First-principles data

Q: What does DD-RSH-CAM with spin-orbit coupling give for CaZn$_{3}$O$_{4}$ (space group Pm$\bar{3}$m)?
A: The theoretical band-gap energy is 3.4 eV.

Q: What does DFT (r2SCAN) give for YMo$_{16}$O$_{44}$ (space group R$\bar{3}$)?
A: The volume is 15 Å³/atom.

Q: What does r2SCAN+rVV10 give for an interstitial O atom ($\mathrm{O_{i}}$) in In$_{2}$Se$_{2}$S (space group I4$_{1}$md)?
A: The binding energy of an extra oxygen atom to the host lattice is 0.76 eV, the effective volume of one added oxygen atom is -22.8 Å^3 and the M$_{tot}$(host cell + one O atom) − M$_{tot}$(host cell) is 0.00 Bohr magnetons.

Q: What does the study of doping limits (r2SCAN, against HSE06's band edges) give for Rb$_{2}$ZnGeTe$_{4}$ (space group I$\bar{4}$2m)?
A: The n-type pinning energy below the CBM is 0.26 eV.